compound, symmetry, system, theory, result
orthorhombic NbBaRbO₄, P2₁2₁2₁, -, DFT (r2SCAN), formation enthalpy -2.9 eV atom⁻¹
C3Sb4, P321, -, r2SCAN+rVV10, crystal density 5.78 g cm⁻³; signed distance to the hull of all other phases (positive above) 7 meV per atom; crystal binding energy relative to isolated atoms 4.89 eV atom⁻¹; total DOS at the Fermi energy 0.05 per eV per atom
Cu2Cd3O5, C2/c, "double counting: following, kelvin: 600", "r2SCAN+DMFT at 600 K, paramagnetic", "max. long-lived local moment mz (DMFT, PM phase) 0.84 μ_B; max. local √⟨m_z²⟩ (DMFT) 0.93 μ_B"
trigonal RhLa₃Se₂, P-3m1, -, DFT (r2SCAN), crystal density 6.61 g cm⁻³; signed distance to the hull of all other phases (positive above) 28 meV per atom; total DOS at the Fermi energy 0.39 per eV per atom